Simulation summary

- ruthenium in P6₃/mmc, No. 194, (0001) cleavage through a layer of substitutional Co on Ru sites, 15.79 Co atoms/nm² (1 per primitive in-plane cell), charge-neutral supercell, cleaved between atomic layers 2.13 Å apart: r2SCAN meta-GGA cohesive stress at a rigid separation of 0.25 Å 24.3 GPa, cohesive stress at a rigid separation of 0.45 Å 31.1 GPa, cohesive stress at a rigid separation of 0.65 Å 32.6 GPa, cohesive stress at a rigid separation of 0.9 Å 29.5 GPa, cohesive stress at a rigid separation of 1.4 Å 17.1 GPa, cohesive stress at a rigid separation of 2.2 Å 6.38 GPa
- MoSi2 in I4/mmm, cleavage through a sheet of In on Si sites in the (001) plane, C11b structure, 2.44 In per nm² or 1 per 4 primitive cells of the plane, neutral cell, cut between atomic planes 1.33 Å apart, with Si outermost on both sides: r2SCAN meta-GGA cohesive stress at a rigid separation of 2.2 Å 5.01 GPa
- zirconium nitride in Fm-3m, No. 225, cleavage fracture on (111) planes, cleaved between atomic layers 1.32 Å apart, one surface N-terminated and the other Zr-terminated: r2SCAN meta-GGA (remark: r2SCAN probably overstates the clean faces' magnetism) cohesive stress at a rigid separation of 0.15 Å 22.8 GPa, cohesive stress at a rigid separation of 0.3 Å 38.5 GPa, cohesive stress at a rigid separation of 0.45 Å 48.2 GPa, cohesive stress at a rigid separation of 0.6 Å 53.2 GPa, cohesive stress at a rigid separation of 0.75 Å 54.7 GPa, cohesive stress at a rigid separation of 0.8 Å 54.5 GPa
- rhodium in Fm-3m, No. 225, (111) cleavage through a layer of substitutional Mo on Rh sites, Mo areal density 4.0 nm⁻², i.e. 1 per 4 in-plane primitive cells, uncharged cell, interlayer spacing 2.19 Å at the cut: r2SCAN meta-GGA (remark: r2SCAN probably overstates the clean faces' magnetism) cohesive stress at a rigid separation of 0.25 Å 30.5 GPa, cohesive stress at a rigid separation of 0.45 Å 36.3 GPa, cohesive stress at a rigid separation of 0.65 Å 34.7 GPa, cohesive stress at a rigid separation of 0.9 Å 29.0 GPa, cohesive stress at a rigid separation of 1.4 Å 16.6 GPa, cohesive stress at a rigid separation of 2.2 Å 5.45 GPa